compound & symmetry & case & functional & tensile surface stress averaged over directions [N/m] \\
\hline
L21 ScPd$_2$In & - & (110) face, top layer ScPd$_2$In, then ScPd$_2$In & DFT-r2SCAN & 1.8 \\
Cu$_2$CdGeSeS$_3$ & #8 & (010) face, top layer CuS, then CdGeSeS & DFT-r2SCAN & 0.0 \\
AgGaTe$_2$ & #122 & (110) face, top layer Te, then AgGa & r2SCAN+rVV10 & 0.7 \\
Sc$_2$PtZn & #225 & (110) face, top layer Sc$_2$PtZn, then Sc$_2$PtZn & DFT-r2SCAN & 1.8 \\
Ca$_2$CuO$_3$ & #71 & (001) face, top layer O, then Ca & DFT-r2SCAN & 2.3 \\
Sc2CuAu3 & P4mm & (100) surface, ending in half a plane of ScAu2 over ScCuAu & DFT-r2SCAN & 1.0 \\
LaCoGe$_2$ & #63 & (131) face, top layer Co, then Ge & DFT-r2SCAN & 0.6 \\
La$_6$SbP$_2$Te$_3$ & #12 & (20-1) face, top layer a half layer of Te, then 3 La & r2SCAN+rVV10 & -0.1 \\
AuI & P42/ncm & (101) surface, ending in half a plane of Au over I & r2SCAN+rVV10 & -0.4 \\
NiCu & #59 & (012) face, top layer NiCu, then NiCu & DFT-r2SCAN & 2.0 \\
CaLa5In3 & P-62m & (10-11) surface, ending in half a plane of LaIn over La & DFT-r2SCAN & 0.7 \\
La$_6$N$_3$SeS$_2$ & #12 & (100) face, top layer La, then NS & DFT-r2SCAN & 1.5 \\
LaZn2AlGe & P4/nmm & (001) surface, ending in half a plane of Zn over Ge & DFT-r2SCAN & 0.2 \\
ErCoGa$_5$ & #123 & (100) face, top layer a half layer of Ga, then ErCoGa$_2$ & DFT-r2SCAN & 1.8 \\
CaRu2Ge2 & I4/mmm & (001) surface, ending in half a plane of Ca over Ge & DFT-r2SCAN & 1.0 \\
MgCdTe$_2$ & #115 & (001) face, top layer a half layer of Cd, then Te & r2SCAN+rVV10 & 0.0 \\